Computed values

crystal & space group & system & theory & result \\
\hline
Eu$_2$AuPb & P4/mmm & - & r2SCAN meta-GGA & bulk modulus B 46 GPa \\
Y$_2$WO$_6$(0 1 3) surface & P2/c & on: cation & r2SCAN meta-GGA & NH$_3$ adsorption energy at a metal or metalloid cation site -1.27 eV \\
Ba11Sr4CaO16 & I4/mmm & (100) surface & r2SCAN meta-GGA & surface energy per unit area 0.42 J/m² \\
Tc$_2$Co$_3$Al & Cmmm & - & r2SCAN meta-GGA & cell volume per atom 12.6 A^3/atom \\
CdSO3 & P21/c & - & HSE06 hybrid DFT & theoretical minimum direct band gap 5.24 eV \\
MgAl(HPO4)(PO4)·2H2O & P21 & - & r2SCAN+rVV10 & net magnetization 0.00 μ_B/atom \\
Tl$_2$BeCl$_4$ & Pnma & - & r2SCAN+rVV10 & modulus of rigidity (G) 10 GPa; E 26 GPa \\
CuCdAlTe3 & C2221 & (011) surface & r2SCAN+rVV10 & surface energy per unit area 0.46 J/m² \\